Computed values

Within Boltzmann equation in PET-MAD, on a structure that the potential relaxed and DFT didn't, CuCdBeGaTe4 [I-4] (temperature: 300) is found to have an average lattice thermal conductivity at 300 K from the Boltzmann transport equation with a machine-learned potential of 7.95 W m-1 K-1, a maximum directional lattice thermal conductivity κ_lat at T = 300 K (BTE with MLIP force constants) of 8.37 W m-1 K-1, a lattice thermal conductivity along the least conductive direction at 300 K (BTE, machine-learned potential) of 7.11 W m-1 K-1, a κL,max/κL,min at 300 K (MLIP, BTE) of 1.18, an isotropic average of κl at 300 K in the absence of isotopic disorder (MLFF-based Boltzmann transport calculation) of 8.14 W m-1 K-1 and an avg. phonon linewidth/frequency (300 K, BTE, ML potential) of 0.97 %.
WTe3O12 [R-3] (temperature: 300) was studied in Boltzmann equation in PET-MAD, on a structure that the potential relaxed and DFT didn't, where its average lattice thermal conductivity at 300 K from the Boltzmann transport equation with a machine-learned potential equals 29.53 W m-1 K-1, its maximum directional lattice thermal conductivity κ_lat at T = 300 K (BTE with MLIP force constants) equals 35.40 W m-1 K-1, its lattice thermal conductivity along the least conductive direction at 300 K (BTE, machine-learned potential) equals 26.60 W m-1 K-1, its κL,max/κL,min at 300 K (MLIP, BTE) equals 1.33, its isotropic average of κl at 300 K in the absence of isotopic disorder (MLFF-based Boltzmann transport calculation) equals 30.06 W m-1 K-1 and its avg. phonon linewidth/frequency (300 K, BTE, ML potential) equals 1.00 %.
ZnGeTeO6 [P42nm] (temperature: 300) was studied in Boltzmann equation in PET-MAD, on a structure that the potential relaxed and DFT didn't, where its average lattice thermal conductivity at 300 K from the Boltzmann transport equation with a machine-learned potential equals 15.78 W m-1 K-1, its maximum directional lattice thermal conductivity κ_lat at T = 300 K (BTE with MLIP force constants) equals 17.32 W m-1 K-1, its lattice thermal conductivity along the least conductive direction at 300 K (BTE, machine-learned potential) equals 15.01 W m-1 K-1, its κL,max/κL,min at 300 K (MLIP, BTE) equals 1.15, its isotropic average of κl at 300 K in the absence of isotopic disorder (MLFF-based Boltzmann transport calculation) equals 16.21 W m-1 K-1 and its avg. phonon linewidth/frequency (300 K, BTE, ML potential) equals 1.21 %.
Within Boltzmann equation in PET-MAD, on a structure that the potential relaxed and DFT didn't, CsInTeBrClO3 [P-1] (temperature: 300) is found to have an average lattice thermal conductivity at 300 K from the Boltzmann transport equation with a machine-learned potential of 0.58 W m-1 K-1, a maximum directional lattice thermal conductivity κ_lat at T = 300 K (BTE with MLIP force constants) of 0.83 W m-1 K-1, a lattice thermal conductivity along the least conductive direction at 300 K (BTE, machine-learned potential) of 0.37 W m-1 K-1, a κL,max/κL,min at 300 K (MLIP, BTE) of 2.25, an isotropic average of κl at 300 K in the absence of isotopic disorder (MLFF-based Boltzmann transport calculation) of 0.58 W m-1 K-1 and an avg. phonon linewidth/frequency (300 K, BTE, ML potential) of 5.75 %.
NaCu3Hf2O6 [C2/m] (temperature: 300) was studied in Boltzmann equation in PET-MAD, on a structure that the potential relaxed and DFT didn't, where its average lattice thermal conductivity at 300 K from the Boltzmann transport equation with a machine-learned potential equals 6.43 W m-1 K-1, its maximum directional lattice thermal conductivity κ_lat at T = 300 K (BTE with MLIP force constants) equals 9.77 W m-1 K-1, its lattice thermal conductivity along the least conductive direction at 300 K (BTE, machine-learned potential) equals 3.99 W m-1 K-1, its κL,max/κL,min at 300 K (MLIP, BTE) equals 2.45, its isotropic average of κl at 300 K in the absence of isotopic disorder (MLFF-based Boltzmann transport calculation) equals 6.47 W m-1 K-1 and its avg. phonon linewidth/frequency (300 K, BTE, ML potential) equals 2.02 %.
PtPo7O16 [C2] (temperature: 300) was studied in Boltzmann equation in PET-MAD, on a structure that the potential relaxed and DFT didn't, where its average lattice thermal conductivity at 300 K from the Boltzmann transport equation with a machine-learned potential equals 1.70 W m-1 K-1, its maximum directional lattice thermal conductivity κ_lat at T = 300 K (BTE with MLIP force constants) equals 1.87 W m-1 K-1, its lattice thermal conductivity along the least conductive direction at 300 K (BTE, machine-learned potential) equals 1.61 W m-1 K-1, its κL,max/κL,min at 300 K (MLIP, BTE) equals 1.16, its isotropic average of κl at 300 K in the absence of isotopic disorder (MLFF-based Boltzmann transport calculation) equals 1.70 W m-1 K-1 and its avg. phonon linewidth/frequency (300 K, BTE, ML potential) equals 3.25 %.
Ba5Co2N4 [P4/ncc] (temperature: 300) was studied in Boltzmann equation in PET-OMat, on a structure that the potential relaxed and DFT didn't (remark: without scattering by spins), where its average lattice thermal conductivity at 300 K from the Boltzmann transport equation with a machine-learned potential equals 0.87 W m-1 K-1, its maximum directional lattice thermal conductivity κ_lat at T = 300 K (BTE with MLIP force constants) equals 0.94 W m-1 K-1, its lattice thermal conductivity along the least conductive direction at 300 K (BTE, machine-learned potential) equals 0.84 W m-1 K-1, its κL,max/κL,min at 300 K (MLIP, BTE) equals 1.12, its isotropic average of κl at 300 K in the absence of isotopic disorder (MLFF-based Boltzmann transport calculation) equals 0.87 W m-1 K-1 and its BTE-calculated a-axis lattice thermal conductivity κL at T = 300 K using a machine learning potential (MLP) equals 0.84 W m-1 K-1.
Within Boltzmann equation in PET-MAD, on a structure that the potential relaxed and DFT didn't, ScAlSe3 [R3m] (temperature: 300) is found to have an average lattice thermal conductivity at 300 K from the Boltzmann transport equation with a machine-learned potential of 11.50 W m-1 K-1, a maximum directional lattice thermal conductivity κ_lat at T = 300 K (BTE with MLIP force constants) of 16.16 W m-1 K-1, a lattice thermal conductivity along the least conductive direction at 300 K (BTE, machine-learned potential) of 2.16 W m-1 K-1, a κL,max/κL,min at 300 K (MLIP, BTE) of 7.50, an isotropic average of κl at 300 K in the absence of isotopic disorder (MLFF-based Boltzmann transport calculation) of 12.06 W m-1 K-1 and an avg. phonon linewidth/frequency (300 K, BTE, ML potential) of 0.90 %.
Within Boltzmann equation in PET-MAD, on a structure that the potential relaxed and DFT didn't, IrGeAs [Pmn2_1] (temperature: 300) is found to have an average lattice thermal conductivity at 300 K from the Boltzmann transport equation with a machine-learned potential of 17.06 W m-1 K-1, a maximum directional lattice thermal conductivity κ_lat at T = 300 K (BTE with MLIP force constants) of 19.73 W m-1 K-1, a lattice thermal conductivity along the least conductive direction at 300 K (BTE, machine-learned potential) of 15.54 W m-1 K-1, a κL,max/κL,min at 300 K (MLIP, BTE) of 1.27, an isotropic average of κl at 300 K in the absence of isotopic disorder (MLFF-based Boltzmann transport calculation) of 17.51 W m-1 K-1 and an avg. phonon linewidth/frequency (300 K, BTE, ML potential) of 0.54 %.
Within Boltzmann equation in PET-MAD, on a structure that the potential relaxed and DFT didn't, SrCaLuInTe4 [P2/m] (temperature: 300) is found to have an average lattice thermal conductivity at 300 K from the Boltzmann transport equation with a machine-learned potential of 1.31 W m-1 K-1, a maximum directional lattice thermal conductivity κ_lat at T = 300 K (BTE with MLIP force constants) of 1.42 W m-1 K-1, a lattice thermal conductivity along the least conductive direction at 300 K (BTE, machine-learned potential) of 1.20 W m-1 K-1, a κL,max/κL,min at 300 K (MLIP, BTE) of 1.18, an isotropic average of κl at 300 K in the absence of isotopic disorder (MLFF-based Boltzmann transport calculation) of 1.32 W m-1 K-1 and an avg. phonon linewidth/frequency (300 K, BTE, ML potential) of 4.62 %.
Within Boltzmann equation in PET-MAD, on a structure that the potential relaxed and DFT didn't, MgNb6O16 [P1] (temperature: 300) is found to have an average lattice thermal conductivity at 300 K from the Boltzmann transport equation with a machine-learned potential of 3.92 W m-1 K-1, a maximum directional lattice thermal conductivity κ_lat at T = 300 K (BTE with MLIP force constants) of 4.76 W m-1 K-1, a lattice thermal conductivity along the least conductive direction at 300 K (BTE, machine-learned potential) of 2.80 W m-1 K-1, a κL,max/κL,min at 300 K (MLIP, BTE) of 1.70, an isotropic average of κl at 300 K in the absence of isotopic disorder (MLFF-based Boltzmann transport calculation) of 3.92 W m-1 K-1 and an avg. phonon linewidth/frequency (300 K, BTE, ML potential) of 2.41 %.
Hg2CdZnTe4 [I-42m] (temperature: 300) was studied in Boltzmann equation in PET-MAD, on a structure that the potential relaxed and DFT didn't, where its average lattice thermal conductivity at 300 K from the Boltzmann transport equation with a machine-learned potential equals 1.39 W m-1 K-1, its maximum directional lattice thermal conductivity κ_lat at T = 300 K (BTE with MLIP force constants) equals 1.50 W m-1 K-1, its lattice thermal conductivity along the least conductive direction at 300 K (BTE, machine-learned potential) equals 1.18 W m-1 K-1, its κL,max/κL,min at 300 K (MLIP, BTE) equals 1.27, its isotropic average of κl at 300 K in the absence of isotopic disorder (MLFF-based Boltzmann transport calculation) equals 1.40 W m-1 K-1 and its avg. phonon linewidth/frequency (300 K, BTE, ML potential) equals 4.01 %.